According to PBE, the tantalum vanadium oxide Ta3VO10 (Amm2) (applied [001]–[100] shear of +4.5%) (remark: doubtful) has a conduction-band effective mass of 1.87 m₀.
According to LDA, ZnAl2O4 spinel ((001) biaxial strain, ε = -2.4%) has a conduction-band effective mass of 0.37 m₀.
At the LDA level, the yttrium scandium indium nitride YSc2InN4 (I4/mmm) shows a conduction-band effective mass of 0.29 m₀.
At the r2SCAN level, GeBi4Te7 (P-3m1) (at 3 GPa) shows a conduction-band effective mass of 0.06 m₀. Experimentally, GeBi4Te7 (P-3m1) has an electron mass of 0.27 m_e (298 K, conductivity mass, strongly degenerate n-type, plasma-edge reflectivity).
According to WC, ordered In0.25Al0.75P (R3m) has a conduction-band effective mass of 0.33 m₀.
At the rev-vdW-DF2 level, ordered W0.25Mo0.75O3 (Pm) (applied [010]–[100] shear of +1.5%) shows a conduction-band effective mass of 0.89 m₀.
According to WC, the lithium bismuth oxide LiBiO3 (R-3c) has a conduction-band effective mass of 0.54 m₀.
According to GLLB-SC, ordered W0.5Mo0.5Te2 (P-6m2) ((0001) biaxial strain, ε = +4.5%) has a conduction-band effective mass of 0.65 m₀.